compound & space group & functional & remark & result \\
\hline
BiSb3P4Se4 & P1 & vdW-DF-cx & doubtful & hole mass (harmonic mean over directions) 0.631 m_e \\
GaBaAs & P3m1 & DFT (LDA) & doubtful: the gap is so narrow that the bands may be inverted & hole mass (harmonic mean over directions) 0.358 m_e \\
HgBa2AsSb & P2_1/m & DFT-HSE06 & - & hole mass (harmonic mean over directions) 0.142 m_e; shear modulus (Hill average) 13.67 GPa; Young's modulus (Hill average) 35.30 GPa; Poisson's ratio (Hill average) 0.291; longitudinal speed of sound in a polycrystal 2.782 km/s; transverse speed of sound in a polycrystal 1.510 km/s \\
CdLiSeCl & R3m & DFT-PBEsol & doubtful & hole mass (harmonic mean over directions) 0.336 m_e \\
Sc2Te3 & P21/m & revTPSS & - & hole mass (harmonic mean over directions) 0.225 m_e \\
InGa2P2Sb & Cm & DFT-r2SCAN & - & hole mass (harmonic mean over directions) 0.141 m_e \\
Nb2RuNiSn2 & I-42d & r2SCAN+rVV10 & - & hole mass (harmonic mean over directions) 0.453 m_e \\
MgZn3STe3 & R3m & mTASK & - & hole mass (harmonic mean over directions) 0.364 m_e \\
Hg4At3Br5 & Cm & rVV10 & doubtful: two programs disagree under rVV10 & hole mass (harmonic mean over directions) 0.717 m_e \\
TaLaCa2O6 & C2/m & v2-sregTM & - & hole mass (harmonic mean over directions) 2.368 m_e \\
Ga4BSb5 & I-4 & DFT-r2SCAN & - & hole mass (harmonic mean over directions) 0.093 m_e \\
Tl3YLa2Se6 & C2/m & DFT-r2SCAN & - & hole mass (harmonic mean over directions) 0.332 m_e; highest zone-centre vibration of the computed cell 168.9 cm⁻¹; energy of mixing from LaTlSe2 and YTlSe2 in the R-3m structure 4.623 meV/atom \\
palladium dioxide (PdO2) & P-3m1 & r2SCAN+D3(BJ) & - & hole mass (harmonic mean over directions) 3.365 m_e \\
ScCu2YO4 & P-3m1 & rev-vdW-DF2 & doubtful & hole mass (harmonic mean over directions) 6.870 m_e \\
YK2O6Cl & Fm-3m & DFT-PBEsol & doubtful & hole mass (harmonic mean over directions) 1.853 m_e \\
CsMg4P2As & P4/mmm & DFT-PBEsol & - & hole mass (harmonic mean over directions) 1.300 m_e; shear modulus (Hill average) 19.24 GPa; Young's modulus (Hill average) 47.51 GPa; elastic constant C11 84.16 GPa; elastic constant C12 14.49 GPa \\
ordered ZnS0.25Te0.75 & P3m1 & DFT-r2SCAN & - & hole mass (harmonic mean over directions) 0.289 m_e \\
MgGeAsP & I212121 & DFT-PBEsol & - & hole mass (harmonic mean over directions) 0.209 m_e; shear modulus (Hill average) 27.41 GPa; Young's modulus (Hill average) 71.68 GPa; highest zone-centre vibration of the computed cell 362.5 cm⁻¹; energy of mixing from MgGeP2 and MgGeAs2 in the I-42d structure 3.925 meV/atom; Poisson's ratio (Hill average) 0.308 \\
ScGa2N3 & Imm2 & DFT-r2SCAN & doubtful & hole mass (harmonic mean over directions) 1.995 m_e \\
ordered Mg0.6Cd0.2Hg0.2Se0.2Te0.8 & Cm & DFT-r2SCAN & - & hole mass (harmonic mean over directions) 0.358 m_e; highest zone-centre vibration of the computed cell 281.4 cm⁻¹; energy of mixing from Cd4HgSeTe4 and Mg4HgSeTe4 in the Imm2 structure -3.387 meV/atom \\
Mg6Se4TeS & Cm & vdW-DF2 & - & hole mass (harmonic mean over directions) 0.577 m_e \\
PbKSb & P6_3mc & DFT (LDA) & doubtful: the gap is so narrow that the bands may be inverted & hole mass (harmonic mean over directions) 0.248 m_e \\
MgCaTe2 & P4/mmm & GLLB-SC & - & hole mass (harmonic mean over directions) 0.343 m_e \\
Pb2Mg2S3Se & R-3m & AM05 & - & hole mass (harmonic mean over directions) 0.298 m_e \\
potassium aurate (KAuO2) & C2/m & PBEsol+D3(BJ) & - & hole mass (harmonic mean over directions) 1.564 m_e \\
gallium tantalate (GaTaO4) & Cmmm & DFT (LDA) & - & hole mass (harmonic mean over directions) 1.615 m_e \\
HfTeHBr & R3m & vdW-DF3-opt1 & - & hole mass (harmonic mean over directions) 0.712 m_e \\
BaB2SiSe6 & P1 & optB86b-vdW & doubtful & hole mass (harmonic mean over directions) 1.423 m_e \\
Ba2TiPtO6 & Fm-3m & DFT-PBEsol & doubtful & hole mass (harmonic mean over directions) 1.941 m_e \\
HgCu2SiS4 & I-42m & DFT-PBEsol & - & hole mass (harmonic mean over directions) 0.326 m_e; shear modulus (Hill average) 30.44 GPa; Young's modulus (Hill average) 81.59 GPa; elastic constant C11 112.8 GPa; elastic constant C12 75.45 GPa; elastic constant C13 71.31 GPa \\
CoVSi & F-43m & DFT-r2SCAN & doubtful & hole mass (harmonic mean over directions) 0.726 m_e \\
BeMn2O8 & P-3m1 & optB86b-vdW+U & doubtful & hole mass (harmonic mean over directions) 1.968 m_e \\